First-principles data

Crystal & Symmetry & Case & Method & Remark & Result \\
\hline
WSi2 & I4/mmm & C11b, (001) biaxial tension, in-plane ε1 = ε2, out-of-plane σ3 = 0 & r²SCAN & past the first instability in r2SCAN & strain energy (at 14% biaxial strain) 616.8 meV/atom; strain energy (at 16% biaxial strain) 760.3 meV/atom; strain energy (at 18% biaxial strain) 903.7 meV/atom \\
Si & Fd-3m & ordered alloy with C substituting for 1 of 8 Si atoms, charge-neutral Si7C cell with P-43m symmetry, under [111] uniaxial tensile stress, remaining stresses zero & r²SCAN & - & strain energy (at 1% tensile strain) 1.2 meV/atom; strain energy (at 2.5% tensile strain) 7.6 meV/atom; strain energy (at 5% tensile strain) 29.3 meV/atom; strain energy (at 7.5% tensile strain) 63.1 meV/atom; strain energy (at 10% tensile strain) 106.6 meV/atom; strain energy (at 11.8% tensile strain) 142.0 meV/atom \\
TiSi2 & Fddd & C54-type cell with c > a > b, one-dimensional strain along the normal to (001), lateral dimensions kept constant & r²SCAN & - & strain energy (at 1.2% tensile strain) 2.7 meV/atom; strain energy (at 3% tensile strain) 15.8 meV/atom; strain energy (at 6% tensile strain) 56.7 meV/atom; strain energy (at 9% tensile strain) 115.2 meV/atom \\
TaLiO3 & R3c & LiNbO3-type, uniaxial tension along [10-1-1], other stress components relaxed & r²SCAN & - & strain energy (at 1% tensile strain) 0.7 meV/atom; strain energy (at 2.5% tensile strain) 4.6 meV/atom; strain energy (at 5% tensile strain) 16.2 meV/atom; strain energy (at 6.2% tensile strain) 23.7 meV/atom; strain energy (at 7.5% tensile strain) 31.7 meV/atom; strain energy (at 8.8% tensile strain) 40.1 meV/atom \\
Mo & Im-3m & tensile axis ∥ [111], all other σij = 0 & r²SCAN & past the first instability in r2SCAN & strain energy (at 22.5% tensile strain) 392.5 meV/atom; strain energy (at 25% tensile strain) 461.6 meV/atom; strain energy (at 27.5% tensile strain) 528.7 meV/atom \\
SiC & P63mc & polytype 4H, tensile axis [2-1-10], other σij = 0 & r²SCAN & - & strain energy (at 30% tensile strain) 782.2 meV/atom; strain energy (at 32.5% tensile strain) 868.5 meV/atom; strain energy (at 35% tensile strain) 952.7 meV/atom; strain energy (at 37.5% tensile strain) 1034.3 meV/atom \\
Ta & Im-3m & under equibiaxial tensile strain in the (110) plane, relaxed along the normal & r²SCAN & - & strain energy (at 0.8% biaxial strain) 1.9 meV/atom; strain energy (at 2% biaxial strain) 11.9 meV/atom; strain energy (at 4% biaxial strain) 43.0 meV/atom; strain energy (at 6% biaxial strain) 83.9 meV/atom \\
InP & F-43m & ordered alloy with S substituting for 1 of 8 P atoms, neutral In8P7S supercell, space group F-43m, (111)[11-2] shear, all other stress components relaxed & r²SCAN & - & strain energy (at 21% shear strain) 47.8 meV/atom; strain energy (at 24.5% shear strain) 61.5 meV/atom; strain energy (at 28% shear strain) 76.5 meV/atom; strain energy (at 31.5% shear strain) 92.6 meV/atom; strain energy (at 35% shear strain) 109.5 meV/atom; strain energy (at 38.5% shear strain) 126.9 meV/atom \\
SiO2 & P3121 & α-quartz, under hydrostatic tension & r²SCAN & the structure may change to another form before the highest stress & strain energy (at 4% mean linear strain) 19.3 meV/atom; strain energy (at 4.2% mean linear strain) 22.8 meV/atom; strain energy (at 4.5% mean linear strain) 26.9 meV/atom; strain energy (at 5% mean linear strain) 37.0 meV/atom; strain energy (at 6% mean linear strain) 64.1 meV/atom; strain energy (at 8% mean linear strain) 144.6 meV/atom \\
TiN & Fm-3m & in shear on (110) along [1-10], other stresses relaxed & r²SCAN & past the first instability in r2SCAN & strain energy (at 14% shear strain) 127.7 meV/atom; strain energy (at 17.5% shear strain) 187.5 meV/atom; strain energy (at 21% shear strain) 249.4 meV/atom; strain energy (at 24.5% shear strain) 310.6 meV/atom \\
AlNi & Pm-3m & uniaxial strain ⊥ (111), zero transverse strain & r²SCAN & past the first instability in r2SCAN & strain energy (at 15% tensile strain) 188.8 meV/atom; strain energy (at 18% tensile strain) 250.3 meV/atom; strain energy (at 21% tensile strain) 313.8 meV/atom; strain energy (at 24% tensile strain) 378.5 meV/atom; strain energy (at 27% tensile strain) 443.7 meV/atom; strain energy (at 30% tensile strain) 508.8 meV/atom \\
GaAs & F-43m & ordered alloy with Sb substituting for 1 of 4 As atoms, neutral Ga4As3Sb supercell, space group P-43m, (111)[11-2] shear, all other stress components relaxed & r²SCAN & - & strain energy (at 21% shear strain) 94.4 meV/atom; strain energy (at 24.5% shear strain) 122.5 meV/atom; strain energy (at 28% shear strain) 152.0 meV/atom; strain energy (at 31.5% shear strain) 182.3 meV/atom; strain energy (at 35% shear strain) 212.1 meV/atom; strain energy (at 38.5% shear strain) 241.7 meV/atom \\
Ir & Fm-3m & tensile axis ∥ [111], all other σij = 0 & r²SCAN & - & strain energy (at 1% tensile strain) 2.9 meV/atom; strain energy (at 2.5% tensile strain) 17.4 meV/atom; strain energy (at 5% tensile strain) 64.6 meV/atom; strain energy (at 7.5% tensile strain) 135.4 meV/atom \\
Al & Fm-3m & in shear on (111) along [1-10], other stresses relaxed & r²SCAN & past the first instability in r2SCAN & strain energy (at 17.5% shear strain) 51.2 meV/atom; strain energy (at 18.6% shear strain) 56.3 meV/atom; strain energy (at 21% shear strain) 67.3 meV/atom; strain energy (at 24.5% shear strain) 82.1 meV/atom \\
AlAs & F-43m & in shear on (111) along [11-2], other stresses relaxed & r²SCAN & - & strain energy (at 1.4% shear strain) 0.5 meV/atom; strain energy (at 3.5% shear strain) 3.1 meV/atom; strain energy (at 7% shear strain) 11.8 meV/atom; strain energy (at 10.5% shear strain) 25.6 meV/atom; strain energy (at 14% shear strain) 43.7 meV/atom; strain energy (at 17.5% shear strain) 65.6 meV/atom \\
Fe & Im-3m & sheared along [-1-11] on (112), cell otherwise free to relax & PBEsol & - & strain energy (at 1.4% shear strain) 0.6 meV/atom; strain energy (at 3.5% shear strain) 3.6 meV/atom; strain energy (at 7% shear strain) 13.5 meV/atom; strain energy (at 10.5% shear strain) 28.6 meV/atom; strain energy (at 14% shear strain) 46.9 meV/atom; strain energy (at 17.5% shear strain) 66.8 meV/atom \\
Si3N4 & P63/m & isostructural with β-Si3N4, shear plane (0001), shear direction [-12-10], remaining stresses relaxed & r²SCAN & - & strain energy (at 21% shear strain) 155.1 meV/atom; strain energy (at 24.5% shear strain) 211.3 meV/atom; strain energy (at 28% shear strain) 277.2 meV/atom; strain energy (at 28.9% shear strain) 295.5 meV/atom \\
MoSi2 & I4/mmm & C11b, tension ∥ [110], all other σij = 0 & r²SCAN & - & strain energy (at 1% tensile strain) 1.8 meV/atom; strain energy (at 2.5% tensile strain) 11.0 meV/atom; strain energy (at 5% tensile strain) 41.4 meV/atom; strain energy (at 7.5% tensile strain) 87.6 meV/atom; strain energy (at 10% tensile strain) 145.8 meV/atom \\
TaN & P-6m2 & WC-type, uniaxial tension along [0001], other stress components relaxed & r²SCAN & past the first instability in r2SCAN & strain energy (at 32.5% tensile strain) 1728.3 meV/atom; strain energy (at 35% tensile strain) 1923.3 meV/atom; strain energy (at 37.5% tensile strain) 2114.1 meV/atom \\
Cu & Fm-3m & in shear on (110) along [1-10], other stresses relaxed & r²SCAN & - & strain energy (at 15.8% shear strain) 19.6 meV/atom; strain energy (at 17.5% shear strain) 22.7 meV/atom \\
ZnO & P63mc & wurtzite phase, under pure shear stress on the (11-22) plane in the [11-2-3] direction & r²SCAN & - & strain energy (at 1.4% shear strain) 0.4 meV/atom; strain energy (at 3.5% shear strain) 2.2 meV/atom; strain energy (at 7% shear strain) 8.6 meV/atom; strain energy (at 10.5% shear strain) 18.8 meV/atom; strain energy (at 14% shear strain) 32.2 meV/atom; strain energy (at 15.9% shear strain) 40.3 meV/atom \\
Ge & Fd-3m & tensile axis ∥ [100], all other σij = 0 & r²SCAN & - & strain energy (at 15% tensile strain) 155.3 meV/atom; strain energy (at 17.5% tensile strain) 205.1 meV/atom; strain energy (at 20% tensile strain) 259.0 meV/atom; strain energy (at 22.5% tensile strain) 315.9 meV/atom; strain energy (at 25% tensile strain) 375.0 meV/atom; strain energy (at 27.5% tensile strain) 434.6 meV/atom \\
CoSi2 & Fm-3m & fluorite-type structure, in biaxial tension in (111), equal strains in the plane, free along its normal & r²SCAN & past the first instability in r2SCAN & strain energy (at 18% biaxial strain) 660.7 meV/atom; strain energy (at 20% biaxial strain) 775.3 meV/atom; strain energy (at 22% biaxial strain) 890.3 meV/atom; strain energy (at 24% biaxial strain) 1004.5 meV/atom \\
AlN & P63mc & ordered alloy with Fe substituting for 1 of 8 Al atoms, WZ structure, P3m1 Al7FeN8 cell, charge state q = 0, tension ∥ [0001], other σij = 0 & r²SCAN & - & strain energy (at 15% tensile strain) 226.7 meV/atom; strain energy (at 17.5% tensile strain) 292.1 meV/atom \\